{"compound": "ATS-type SiGeO4 with 12 CH2 bridges", "method": "The DFT code (rVV10)", "static dielectric constant ε_s": 3.71, "energy released on binding H₂O [kJ/mol]": 49.4, "mass density (ρ) [g/cm³]": 1.89}
{"compound": "ZIF-type Zn MOF with linker position 2 occupied by Br and both 4 and 5 by Cl", "method": "PBE perturbation theory with r2SCAN-D4 force constants", "static dielectric constant ε_s": 2.57}
{"compound": "ZIF(Zn) with F at each of ligand sites 2, 4 and 5", "method": "The DFT code (rVV10)", "static dielectric constant ε_s": 1.97, "mass density (ρ) [g/cm³]": 1.19, "D_i [Å]": 11.9}
{"compound": "TON-SiGeO₄ (2 –CF₂– linkers)", "method": "PBE perturbation theory for the electronic part and Born charges, with r2SCAN-D4 force constants", "static dielectric constant ε_s": 4.09}